crystal; symmetry; system; method; remark; result
aminated monoclinic HfO2(001), with 3.8 bridging NH2 and 3.8 bridging OH per nm²; -; O atom (bonded to C) of intact adsorbed CO, coverage 0.95 per nm²; PBEsol ΔSCF on r²SCAN+rVV10 geometries; "not checked against measurements; the surface is metastable, as it has a lower form; less sure, as electrons probably drifted into a level that the hole pulls down"; core-level O 1s binding-energy shift (relative to O bonded to C in gaseous CO) -3.19 eV
alpha-aluminum oxide; R3̄c; Y-for-Al substitution next to an Al monovacancy, charge -3, atom: O with 2 Al at 1.71 to 1.79 Å and 1 Y at 1.98 Å, 2.0 Å from the defect; PBEsol ΔSCF on r²SCAN geometries; such values missed their lab check; core-level O 1s binding-energy shift (relative to the perfect crystal) -2.44 eV
amorphous gallium-zinc oxide (2:1 Ga:Zn); -; "O atom (neighbours Ga at 1.82 Å (which has 5 O), Ga at 1.82 Å (4 O), Zn at 1.98 Å (4 O); 2.67 Å from the defect) at interstitial H (charge -1; as H on metal; nearest metals Ga at 1.5 Å, Zn at 2.4 Å, Ga at 2.5 Å, Ga at 2.9 Å and Ga at 3.3 Å)"; r²SCAN ΔSCF; "not checked against measurements; a learned potential made the glass; usually not the lowest form at this charge; without the cell's charged background, about 0.2 eV higher per unit of positive charge"; core-level O 1s binding-energy shift (relative to its element's mean in the defect-free film) -0.20 eV
bare, unpassivated (1̄11) surface of the monoclinic polymorph of ZrO₂; -; O atom (bonded to C, and to Zr of the surface) of intact adsorbed EtCOOH, surface coverage 0.75 nm⁻²; r²SCAN ΔSCF on r²SCAN+rVV10 geometries; "not checked against measurements; at best metastable, as a reacted form is lower; a bond of the surface opens"; "core-level O 1s binding-energy shift (relative to O bonded to C in gaseous EtCOOH) -1.89 eV; initial-state part of the O 1s shift (relative to O bonded to C in gaseous EtCOOH) 0.13 eV; final-state (screening) part of the O 1s shift (relative to O bonded to C in gaseous EtCOOH) -2.02 eV"
amorphous indium-zinc oxide (1:3 In:Zn); -; "O atom (of a hydroxyl; neighbours Zn at 1.94 Å (which has 4 O), In at 2.06 Å (6 O); H at 0.999 Å; 1.0 Å from the defect) at interstitial H (charge +1; as a hydroxyl; nearest metals Zn at 2.3 Å, Zn at 2.5 Å, In at 2.6 Å, In at 2.9 Å and Zn at 2.9 Å)"; HSE06 ΔSCF on r²SCAN geometries; "a learned potential made the glass; includes a lasting rearrangement of the glass; without the cell's charged background, about 0.2 eV higher per unit of positive charge"; core-level O 1s binding-energy shift (relative to its element's mean in the defect-free film) 0.82 eV
amorphous Ga-Zn oxide (Ga:Zn = 1:5); -; "O atom (of a hydroxyl; neighbours Zn at 2.07 Å (which has 5 O), Zn at 2.07 Å (5 O), Zn at 2.11 Å (4 O); H at 0.969 Å; 0.97 Å from the defect) at interstitial H (charge -1; as a hydroxyl; nearest metals Zn at 2.4 Å, Zn at 2.5 Å, Zn at 2.6 Å, Zn at 2.6 Å and Zn at 2.8 Å)"; LAK ΔSCF on r²SCAN geometries; "a learned potential made the glass; it may ionize in a larger cell; metals trap two of the electrons, and in HSE06 such forms are almost never as stable as charge +1; includes a lasting rearrangement of the glass; without the cell's charged background, about 0.2 eV higher per unit of positive charge"; core-level O 1s binding-energy shift (relative to its element's mean in the defect-free film) 1.23 eV
amorphous In-Ga-Zn-O (In:Ga:Zn = 1:3:6); -; "O atom (neighbours Zn at 1.92 Å (which has 4 O), Zn at 2.00 Å (5 O), In at 2.02 Å (4 O); 2.41 Å from the defect) at an O vacancy with one H 2.9 Å away (charge -1; as H on metal; the missing O was bonded to 1 Ga and 2 Zn; the metals nearest to the vacant site are Ga at 1.5 Å, Zn at 1.7 Å, Zn at 1.8 Å, Zn at 2.7 Å and Ga at 3.3 Å)"; LAK ΔSCF on r²SCAN geometries; "not checked against measurements; a learned potential made the glass; metals trap two of the electrons, and in HSE06 such forms are almost never as stable as charge +1; without the cell's charged background, about 0.2 eV higher per unit of positive charge"; core-level O 1s binding-energy shift (relative to its element's mean in the defect-free film) -0.71 eV
atomistic model 2 of the all-amorphous SiO₂-on-InGaZnO₄ stack; -; "O atom (bonded to 1 H at 0.97 Å, 2 In at 2.14 to 2.20 Å and 1 Zn at 2.21 Å; bonded to the added H; 0.6 Å into the amorphous InGaZnO4 from the interface) at a Ga vacancy with added H (charge -2; 1.1 Å into the amorphous InGaZnO4 from the interface) in a stack"; r²SCAN ΔSCF on HSE06 geometries; "atoms' shifts narrowly missed their lab check; one small model of the interface; includes a wider rearrangement of the stack; atoms move off their sites"; core-level O 1s binding-energy shift (relative to the same atom without the defect) 0.89 eV
amorphous indium-zinc oxide (1:5 In:Zn); -; "O atom (of a hydroxyl; neighbours Zn at 2.01 Å (which has 4 O), Zn at 2.10 Å (5 O), Zn at 2.11 Å (4 O); H at 0.974 Å; 0.97 Å from the defect) at interstitial H (charge -1; as a hydroxyl; nearest metals Zn at 2.4 Å, Zn at 2.4 Å, Zn at 2.6 Å, Zn at 2.8 Å and In at 2.9 Å)"; HSE06 ΔSCF on r²SCAN geometries; "a learned potential made the glass; it may ionize in a larger cell; metals trap two of the electrons, and in HSE06 such forms are almost never as stable as charge +1; without the cell's charged background, about 0.2 eV higher per unit of positive charge"; core-level O 1s binding-energy shift (relative to its element's mean in the defect-free film) 1.78 eV
amorphous In-Ga-Zn-O (In:Ga:Zn = 2:3:1); -; random atom, undefected; LAK ΔSCF on r²SCAN geometries; "not checked against measurements; a learned potential made the glass"; "core-level O 1s binding-energy shift (relative to its element's mean in the defect-free film, mean over 64 sites) -0.01 eV; core-level O 1s binding-energy shift (relative to its element's mean in the defect-free film, lowest of 64 sites) -0.84 eV; core-level O 1s binding-energy shift (relative to its element's mean in the defect-free film, highest of 64 sites) 0.91 eV; scatter (1σ) of the core-level O 1s binding-energy shift (over 64 sites) 0.45 eV; core-level O 1s binding-energy shift (relative to its element's mean in the defect-free film, mean over the 7 sites where it's bonded to 2 Ga and 1 Zn) -0.06 eV; core-level O 1s binding-energy shift (relative to its element's mean in the defect-free film, mean over the 3 sites where it's bonded to 2 Ga and 2 Zn) 0.32 eV"